DFT results

V7Pt [Im-3m] / r²SCAN / formation enthalpy -0.25 eV per atom
NaMgAu [Pnma, no. 62] / r²SCAN / shear modulus 14 GPa / modulus of elasticity in tension 38 GPa